{"compound": "V_O + N near the interface of a-HfO₂ on a-SiO₂", "system": "2.7 Å into the amorphous HfO2 from interface 1", "method": "TASK", "remark": "one site in one model; the glass itself may hold the carrier; the defect moves or rebonds away from this site; includes a wider rearrangement of the stack; the same calculation in HSE06 missed its lab check", "ε(+4/+3) − E_VBM, a-HfO₂ [eV]": 0.57}